First-principles data

When a pair of substitutional titanium (replacing aluminum) and interstitial hydrogen atoms in RuAl in Pm3̄m, No. 221 (CsCl prototype, 108-site supercell, pair distance 3.47 Å, 1 common host neighbour, H coordinated by 2 Ru and 2 Al) is calculated with r2SCAN meta-GGA, the shortest H-Ru interatomic distance is 1.67 Å.